{"compound": "Rb₂CuV₂O₄(PO₄)₂", "space_group": "P2₁/c", "method": "r2SCAN+U", "average on-site plus induced spin moment μs per Cu [μ_B]": 1}
{"compound": "MnMoO4", "space_group": "Cmcm", "method": "r2SCAN+U", "average on-site plus induced spin moment μs per Mn [μ_B]": 5}
{"compound": "Cr(BF4)F", "space_group": "C2/c", "method": "r2SCAN+U", "average on-site plus induced spin moment μs per Cr [μ_B]": 4}
{"compound": "CsV₂S₃", "space_group": "Cmcm", "method": "r2SCAN", "remark": "With all its spins parallel, the crystal lies 57 meV per spin above this order in r2SCAN+rVV10, which is far less than in the model. So its spins don't follow the model, and none of these values can be relied on", "average on-site plus induced spin moment μs per V [μ_B]": 0.99}
{"compound": "Cs3Mo2I9", "space_group": "P63/mmc", "method": "r2SCAN+U+rVV10", "average on-site plus induced spin moment μs per Mo [μ_B]": 3}
{"compound": "PbMoCl₆", "space_group": "C2/c", "method": "r2SCAN+U+rVV10", "average on-site plus induced spin moment μs per Mo [μ_B]": 2}
{"compound": "NiIr₃", "space_group": "Cmmm", "method": "r2SCAN", "average on-site plus induced spin moment μs per Ni [μ_B]": 1.16}
{"compound": "thallium nickelate", "space_group": "Pnma", "method": "r2SCAN", "average on-site plus induced spin moment μs per Ni [μ_B]": 1}
{"compound": "Y₂Cr₂O₇", "space_group": "C2/m", "method": "r2SCAN", "average on-site plus induced spin moment μs per Cr [μ_B]": 1.89}
{"compound": "C₁₈H₁₆CuNa₂O₁₆", "space_group": "P-1", "method": "r2SCAN+rVV10", "average on-site plus induced spin moment μs per Cu [μ_B]": 1}
{"compound": "CaAg₂InF₈", "space_group": "P2/m", "method": "r2SCAN", "average on-site plus induced spin moment μs per Ag [μ_B]": 0.50}
{"compound": "La₂CoSi", "space_group": "Amm2", "method": "r2SCAN", "average on-site plus induced spin moment μs per Co [μ_B]": 0.73}
{"compound": "C5H5Cl2CuNO", "space_group": "P21/c", "method": "r2SCAN+rVV10", "average on-site plus induced spin moment μs per Cu [μ_B]": 1}
{"compound": "AgPd(CO₃)₂", "space_group": "P-1", "method": "r2SCAN", "average on-site plus induced spin moment μs per Pd [μ_B]": 1}
{"compound": "C15 CaIr₂", "method": "r2SCAN", "average on-site plus induced spin moment μs per Ir [μ_B]": 0.22}
{"compound": "kagome metal potassium vanadium antimonide", "method": "r2SCAN", "average on-site plus induced spin moment μs per V [μ_B]": 0.80}